{"formula": "InPd₇Si₂", "sg": "I4/mmm, No. 139", "xc": "DFT-r2SCAN", "zz component of the In electric-field-gradient tensor in its principal axis system [×10²¹ V/m²]": 0.37, "electric field gradient asymmetry η at the indium nucleus": 0.00, "magnitude of the In quadrupole coupling constant [MHz]": 6.90, "maximum indium nuclear quadrupole resonance (NQR) frequency [MHz]": 1.15, "zz component of the Si electric-field-gradient tensor in its principal axis system [×10²¹ V/m²]": 0.03}
{"formula": "Al₂Sr₃Ge₂", "sg": "C2/m, No. 12", "xc": "DFT-r2SCAN", "zz component of the Al electric-field-gradient tensor in its principal axis system [×10²¹ V/m²]": 0.90, "electric field gradient asymmetry η at the aluminum nucleus": 0.76, "magnitude of the Al quadrupole coupling constant [MHz]": 3.18, "maximum aluminum nuclear quadrupole resonance (NQR) frequency [MHz]": 0.876, "zz component of the Ge electric-field-gradient tensor in its principal axis system [×10²¹ V/m²]": 12.5, "electric field gradient asymmetry η at the germanium nucleus": 0.15}
{"formula": "CePbSr₄O₈", "sg": "P2/m, No. 10", "xc": "DFT-r2SCAN", "zz component of the Pb electric-field-gradient tensor in its principal axis system [×10²¹ V/m²]": -32.6, "electric field gradient asymmetry η at the lead nucleus": 0.70, "zz component of the Ce electric-field-gradient tensor in its principal axis system [×10²¹ V/m²]": 19.8, "electric field gradient asymmetry η at the cerium nucleus": 0.12}
{"formula": "BaCuGaP2", "sg": "C2/m", "xc": "DFT-r2SCAN", "zz component of the Ba electric-field-gradient tensor in its principal axis system [×10²¹ V/m²]": 10.8, "electric field gradient asymmetry η at the barium nucleus": 0.83, "magnitude of the Ba quadrupole coupling constant [MHz]": 61.9, "maximum barium nuclear quadrupole resonance (NQR) frequency [MHz]": 34.3, "zz component of the Cu electric-field-gradient tensor in its principal axis system [×10²¹ V/m²]": 2.38, "electric field gradient asymmetry η at the copper nucleus": 0.04}
{"formula": "Ti₃FeBi₅O₁₅", "sg": "P2₁, No. 4", "xc": "r2SCAN+U", "zz component of the Fe electric-field-gradient tensor in its principal axis system [×10²¹ V/m²]": 2.58, "electric field gradient asymmetry η at the iron nucleus": 0.68}
{"formula": "Cs2TlScI6", "sg": "R-3", "xc": "r2SCAN+rVV10", "zz component of the Sc electric-field-gradient tensor in its principal axis system [×10²¹ V/m²]": 0.195, "electric field gradient asymmetry η at the scandium nucleus": 0.00, "magnitude of the Sc quadrupole coupling constant [MHz]": 1.04, "maximum scandium nuclear quadrupole resonance (NQR) frequency [MHz]": 0.222, "zz component of the I electric-field-gradient tensor in its principal axis system [×10²¹ V/m²]": 22.0, "electric field gradient asymmetry η at the iodine nucleus": 0.11}
{"formula": "NaCuI₃O₉", "sg": "P1̄, No. 2", "xc": "DFT-r2SCAN", "zz component of the Na electric-field-gradient tensor in its principal axis system [×10²¹ V/m²]": 0.50, "electric field gradient asymmetry η at the sodium nucleus": 0.97, "magnitude of the Na quadrupole coupling constant [MHz]": 1.26, "maximum sodium nuclear quadrupole resonance (NQR) frequency [MHz]": 0.719}
{"formula": "PdNi₁₄Co", "sg": "Amm2, No. 38", "xc": "DFT-r2SCAN", "zz component of the Co electric-field-gradient tensor in its principal axis system [×10²¹ V/m²]": -0.94, "electric field gradient asymmetry η at the cobalt nucleus": 0.59, "magnitude of the Co quadrupole coupling constant [MHz]": 9.53, "maximum cobalt nuclear quadrupole resonance (NQR) frequency [MHz]": 1.97, "zz component of the Pd electric-field-gradient tensor in its principal axis system [×10²¹ V/m²]": 0.53, "electric field gradient asymmetry η at the palladium nucleus": 0.76}
{"formula": "InTl₂KF₆", "sg": "P2₁/c, No. 14", "xc": "DFT-r2SCAN", "zz component of the In electric-field-gradient tensor in its principal axis system [×10²¹ V/m²]": -1.95, "electric field gradient asymmetry η at the indium nucleus": 0.63, "magnitude of the In quadrupole coupling constant [MHz]": 36.4, "maximum indium nuclear quadrupole resonance (NQR) frequency [MHz]": 5.86}
{"formula": "Ti₃Si", "sg": "Pmmn, No. 59", "xc": "DFT-r2SCAN", "zz component of the Si electric-field-gradient tensor in its principal axis system [×10²¹ V/m²]": -1.65, "electric field gradient asymmetry η at the silicon nucleus": 0.88}
{"formula": "CaNiGa4", "sg": "Cmcm", "xc": "DFT-r2SCAN", "zz component of the Ca electric-field-gradient tensor in its principal axis system [×10²¹ V/m²]": 1.79, "electric field gradient asymmetry η at the calcium nucleus": 0.10, "magnitude of the Ca quadrupole coupling constant [MHz]": 1.77, "maximum calcium nuclear quadrupole resonance (NQR) frequency [MHz]": 0.378, "zz component of the Ni electric-field-gradient tensor in its principal axis system [×10²¹ V/m²]": -1.44, "electric field gradient asymmetry η at the nickel nucleus": 0.30}
{"formula": "Ca₂SiB₂O₇", "sg": "P4̄2₁m, No. 113", "xc": "DFT-r2SCAN", "zz component of the B electric-field-gradient tensor in its principal axis system [×10²¹ V/m²]": -1.33, "electric field gradient asymmetry η at the boron nucleus": 0.47, "magnitude of the B quadrupole coupling constant [MHz]": 1.30, "maximum boron nuclear quadrupole resonance (NQR) frequency [MHz]": 0.675}
{"formula": "CrMnTlSe₃", "sg": "P2₁/m, No. 11", "xc": "DFT-r2SCAN", "zz component of the Cr electric-field-gradient tensor in its principal axis system [×10²¹ V/m²]": -0.61, "electric field gradient asymmetry η at the chromium nucleus": 0.56, "magnitude of the Cr quadrupole coupling constant [MHz]": 2.22, "maximum chromium nuclear quadrupole resonance (NQR) frequency [MHz]": 1.16}
{"formula": "IrNi₂Sr₂", "sg": "Immm, No. 71", "xc": "DFT-r2SCAN", "zz component of the Sr electric-field-gradient tensor in its principal axis system [×10²¹ V/m²]": -6.49, "electric field gradient asymmetry η at the strontium nucleus": 0.14, "magnitude of the Sr quadrupole coupling constant [MHz]": 47.8, "maximum strontium nuclear quadrupole resonance (NQR) frequency [MHz]": 7.96, "zz component of the Ni electric-field-gradient tensor in its principal axis system [×10²¹ V/m²]": 3.62, "electric field gradient asymmetry η at the nickel nucleus": 0.33}
{"formula": "Sc12Ni6Ge", "sg": "Im-3", "xc": "DFT-r2SCAN", "zz component of the Sc electric-field-gradient tensor in its principal axis system [×10²¹ V/m²]": -2.13, "electric field gradient asymmetry η at the scandium nucleus": 0.30, "magnitude of the Sc quadrupole coupling constant [MHz]": 11.3, "maximum scandium nuclear quadrupole resonance (NQR) frequency [MHz]": 2.41, "zz component of the Ni electric-field-gradient tensor in its principal axis system [×10²¹ V/m²]": -8.44, "electric field gradient asymmetry η at the nickel nucleus": 0.81}
{"formula": "wurtzite ZnS", "sg": "P63mc", "xc": "DFT-r2SCAN", "zz component of the Zn electric-field-gradient tensor in its principal axis system [×10²¹ V/m²]": 0.035, "electric field gradient asymmetry η at the zinc nucleus": 0.00, "magnitude of the Zn quadrupole coupling constant [MHz]": 0.103, "maximum zinc nuclear quadrupole resonance (NQR) frequency [MHz]": 0.031, "zz component of the S electric-field-gradient tensor in its principal axis system [×10²¹ V/m²]": 0.30, "electric field gradient asymmetry η at the sulfur nucleus": 0.00}
{"formula": "C₈H₈Br₂F₂", "sg": "P2₁/c, No. 14", "xc": "r2SCAN+rVV10", "zz component of the Br electric-field-gradient tensor in its principal axis system [×10²¹ V/m²]": 73.5, "electric field gradient asymmetry η at the bromine nucleus": 0.02, "magnitude of the Br quadrupole coupling constant [MHz]": 548, "maximum bromine nuclear quadrupole resonance (NQR) frequency [MHz]": 274, "zz component of the F electric-field-gradient tensor in its principal axis system [×10²¹ V/m²]": 28.5, "electric field gradient asymmetry η at the fluorine nucleus": 0.09}
{"formula": "AlSc₆As₂Se₃", "sg": "C2/m, No. 12", "xc": "DFT-r2SCAN", "zz component of the Al electric-field-gradient tensor in its principal axis system [×10²¹ V/m²]": 2.33, "electric field gradient asymmetry η at the aluminum nucleus": 0.36, "magnitude of the Al quadrupole coupling constant [MHz]": 8.25, "maximum aluminum nuclear quadrupole resonance (NQR) frequency [MHz]": 2.42, "zz component of the As electric-field-gradient tensor in its principal axis system [×10²¹ V/m²]": -0.79, "electric field gradient asymmetry η at the arsenic nucleus": 0.77}
{"formula": "CuNiFe₂", "sg": "Pmmm, No. 47", "xc": "DFT-r2SCAN", "zz component of the Cu electric-field-gradient tensor in its principal axis system [×10²¹ V/m²]": -0.91, "electric field gradient asymmetry η at the copper nucleus": 0.34, "magnitude of the Cu quadrupole coupling constant [MHz]": 4.83, "maximum copper nuclear quadrupole resonance (NQR) frequency [MHz]": 2.46}
{"formula": "Au₃K₂CsAs₂", "sg": "R3̄m, No. 166", "xc": "r2SCAN+rVV10", "zz component of the Cs electric-field-gradient tensor in its principal axis system [×10²¹ V/m²]": -6.29, "electric field gradient asymmetry η at the cesium nucleus": 0.00, "magnitude of the Cs quadrupole coupling constant [MHz]": 0.522, "maximum cesium nuclear quadrupole resonance (NQR) frequency [MHz]": 0.112, "zz component of the K electric-field-gradient tensor in its principal axis system [×10²¹ V/m²]": 0.79, "electric field gradient asymmetry η at the potassium nucleus": 0.00}
{"formula": "AcCsSe₂", "sg": "R3̄m, No. 166", "xc": "r2SCAN+rVV10", "zz component of the Cs electric-field-gradient tensor in its principal axis system [×10²¹ V/m²]": -9.20, "electric field gradient asymmetry η at the cesium nucleus": 0.00, "magnitude of the Cs quadrupole coupling constant [MHz]": 0.763, "maximum cesium nuclear quadrupole resonance (NQR) frequency [MHz]": 0.163, "zz component of the Ac electric-field-gradient tensor in its principal axis system [×10²¹ V/m²]": 11.1, "electric field gradient asymmetry η at the actinium nucleus": 0.00}
{"formula": "Pt₁₂TaY₃", "sg": "P4/mmm, No. 123", "xc": "DFT-r2SCAN", "zz component of the Ta electric-field-gradient tensor in its principal axis system [×10²¹ V/m²]": -6.03, "electric field gradient asymmetry η at the tantalum nucleus": 0.00, "magnitude of the Ta quadrupole coupling constant [MHz]": 462, "maximum tantalum nuclear quadrupole resonance (NQR) frequency [MHz]": 99.0}
{"formula": "Cs₃SiS₃", "sg": "C2/m, No. 12", "xc": "r2SCAN+rVV10", "zz component of the Si electric-field-gradient tensor in its principal axis system [×10²¹ V/m²]": -2.25, "electric field gradient asymmetry η at the silicon nucleus": 0.02}
{"formula": "Ir₂AlSr₆O₁₂", "sg": "C2/m, No. 12", "xc": "DFT-r2SCAN", "zz component of the Al electric-field-gradient tensor in its principal axis system [×10²¹ V/m²]": -1.84, "electric field gradient asymmetry η at the aluminum nucleus": 0.03, "magnitude of the Al quadrupole coupling constant [MHz]": 6.52, "maximum aluminum nuclear quadrupole resonance (NQR) frequency [MHz]": 1.96}